First-principles data

Cu (Fm-3m), substitutional Ar (Cu site) at the 1/2⟨110⟩ dislocation of edge character, Burgers vector 1/2⟨110⟩, line along ⟨112⟩, glide plane (111), one defect per 8.7 Å of line; PBEsol; nearest-neighbor distance of Ar at the dislocation core: 2.58 Å; q_Löwdin(Ar) at the dislocation core: 0.18 e; distance of the lowest-energy site from the dislocation core centre: 4.2 Å; Voronoi excess volume of its most favourable core site before segregation: 5.8 %
reaction of H3O⁺(aq) with the SiGe model cluster SiH2(GeH3)-GeH3 that hydrolyzes the Si–Ge bond, 3 further explicit waters, etchant at 1 mol/L, direct path with no adduct; ωB97M-V/SMD//B3LYP-D4 (remark: this method missed its lab check; probably too high, as the hydronium must stay beside the bond); free energy of the pre-reaction complex with respect to the isolated reactants at 25 °C: 35.7 kJ/mol; relative Gibbs energy of the TS at 25 °C (Si-O formation, Si-Ge cleavage and 2 H transfers, separated reactants = 0): 165.5 kJ/mol; G(product complex) − G(separated reactants) at 25 °C: -5.2 kJ/mol
clean NiSi(010) surface (indexed in Pnma with b as the shortest axis), surface Ni atom (bonded to 4 Si, and to C and In of the adsorbate; 0.4 Å above the adsorbate-free surface's top heavy atom) beside intact adsorbed InMe3, coverage 0.89 per nm²; PBEsol ΔSCF on r2SCAN+rVV10 geometries (remark: its lab check passed, but had no case like this; the thin slab distorts; the surface is metastable, as it has a lower form; partly dissociated, with a bond stretched by over 18%; at best metastable, as a reacted form is lower); Ni 2p3/2 relative binding energy (substrate line set to zero): -0.53 eV
SiO2(101) (α-cristobalite) with 4.9 F nm⁻², ligand transfer F* + SiCl(CH3)3 → Cl* + SiF(CH3)3, which hands Cl to a top Si atom (originally bonded to 3 O and 1 F), 1.63 nm² cell; ωB97M-V//r2SCAN+rVV10 with a CCSD(T) cluster correction (remark: not checked against measurements); binding energy of the reactant on the surface before reaction (negative if bound): -0.45 eV; overall reaction energy, separated reactants to separated products: 0.16 eV; energy of the adsorbed product state with respect to the separated reactants: -0.18 eV; desorption energy of the product molecule: 0.34 eV
SiO on Co/Si-terminated CoSi(100); RPBE//rev-vdW-DF2 (remark: the same calculation in rev-vdW-DF2 missed its lab check); adsorption energy (negative values indicate binding): -1.96 eV; formation energy relative to H2O(g), SiH4(g) and H2(g): -0.60 eV
wurtzite GaN, vacancy–H defect pair (v_Ga–H_i), charge 0, spin 1, about Cs symmetry; HSE06; total gallium spin population: -0.03 electrons; total hydrogen spin population: 0.01 electrons; total nitrogen spin population: 2.02 electrons
O1 Ti3 (P312), r2SCAN structure; LAK; ballistic conductance per unit area across the (0001) plane: 0.246 ×10¹⁵ S/m²; ballistic conductance per unit area across the (10-10) plane: 0.180 ×10¹⁵ S/m²; ballistic conductance per unit area across the (11-20) plane: 0.184 ×10¹⁵ S/m²; ballistic conductance per unit area across the (10-11) plane: 0.195 ×10¹⁵ S/m²
m-ZrO2, Ru atom occupying a Zr lattice site, net spin 1 μB at charge -3 and 0 μB at charge -4, in a metastable form at charge -3; HSE06 (remark: one charge is never the lowest (negative U); a lower electronic state was found; the carrier changes its orbital on the way; one vibration describes it poorly; such barriers missed their lab check, and real ones can be far lower); classical electron capture barrier at charge -3 from the configuration coordinate diagram: 0.37 eV; Eb (Marcus), electron capture, q = -3: 0.16 eV
H atom adsorbed on the clean Re(0001) surface, coverage 0.95 per nm²; r2SCAN+rVV10 (remark: this method missed its lab check); E_ads (negative for stable adsorption): -3.24 eV; energy of adsorption from half an isolated H2 molecule: -0.91 eV
fragmentation of adsorbed SiHOCH(CH3)2 into CH3CH(CH3)O and SiH adspecies on Si-terminated TiSi2(111), Strukturbericht C54; optB88-vdW//rev-vdW-DF2 (remark: the same calculation in rev-vdW-DF2 missed its lab check); forward activation barrier from the adsorbed reactant: 0.64 eV
adsorbed atomic P on Al-terminated Al3Ta(110); r2SCAN+rVV10//rev-vdW-DF2 (remark: the same calculation in rev-vdW-DF2 missed its lab check); formation energy with PH3(g) and H2(g) as reference states: -0.85 eV
the product complex of the gas-phase protolysis NbF5 + HI → NbF4I + HF, singlet; PBE0-D3(BJ)//ωB97X-D3(BJ) (remark: not checked against measurements); relative enthalpy ΔH at 298 K (isolated reactants taken as zero): 12.2 kJ/mol